Computed values

NaLiNb2O6 (R3) was studied in rSCAN (remark: doubtful: it includes the strain energy of another functional's geometry), where its mixing energy relative to LiNbO3 and NaNbO3 in the R3c structure equals 16.79 meV atom⁻¹.